Task: estimate the r²SCAN result for the (110) surface of Ba2InGaO5 in Imma (ending in half a plane of InO over Ba).
Answer: empty surface states below conduction bottom 0.54 eV and tensile surface stress averaged over directions -0.1 N/m

Q: What does r²SCAN give for the (100) surface of rock-salt MgO (terminated by MgO over MgO)?
A: The empty surface states below conduction bottom is 1.35 eV and the tensile surface stress averaged over directions is 3.5 N/m.

Q: What does r²SCAN+rVV10 give for the (21-30) surface of wurtzite AlSb (terminated by AlSb over AlSb)?
A: The empty surface states below conduction bottom is 0.20 eV and the tensile surface stress averaged over directions is 0.5 N/m.

Task: estimate the r²SCAN+U result for the (100) surface of SrCo3(P2O7)2 in P2_1/c (terminated by O (out of PO) over a half layer of Sr, P (out of PO) and O).
Answer: empty surface states below conduction bottom 0.15 eV and tensile surface stress averaged over directions 0.4 N/m

Q: What does r²SCAN give for the (010) surface of ScNbCo2Bi2 in Pmn21 (ending in ScBi over Co)?
A: The empty surface states below conduction bottom is 0.51 eV and the tensile surface stress averaged over directions is 1.2 N/m.

Task: estimate the r²SCAN+U result for the (0001) surface of Ba3NiTa2O9 in P-3m1 (ending in half a plane of Ni over Ba).
Answer: empty surface states below conduction bottom 1.23 eV and tensile surface stress averaged over directions -1.3 N/m

Task: estimate the r²SCAN result for the (101) surface of lanthanum silver bismuth sulfide (La2AgBiS5) in Pnma (terminated by 2 S over S).
Answer: empty surface states below conduction bottom 0.18 eV and tensile surface stress averaged over directions 0.2 N/m

Task: estimate the r²SCAN result for the (121) surface of strontium magnesium germanide (Sr3MgGe2) in Ibam (terminated by Sr over Sr).
Answer: empty surface states below conduction bottom 0.34 eV and tensile surface stress averaged over directions 0.1 N/m

Task: estimate the r²SCAN result for the (101) surface of BaMg2F6 in P4/mmm (ending in half a plane of F over F and MgF).
Answer: empty surface states below conduction bottom 0.63 eV and tensile surface stress averaged over directions 0.2 N/m

Q: What does r²SCAN give for the (10-11) surface of CaMg2N2 in P-3m1 (ending in Mg over N)?
A: The empty surface states below conduction bottom is 1.02 eV and the tensile surface stress averaged over directions is 2.0 N/m.

Q: What does r²SCAN give for the (0001) surface of Dy2O2(CN2) in P-3m1 (terminated by O over Dy) (remark: 4f levels left out)?
A: The empty surface states below conduction bottom is 0.19 eV and the tensile surface stress averaged over directions is 4.8 N/m.

Q: What does r²SCAN give for the (100) surface of Sr(OH)2 in Pnma (terminated by H over H and O)?
A: The empty surface states below conduction bottom is 0.38 eV and the tensile surface stress averaged over directions is -0.2 N/m.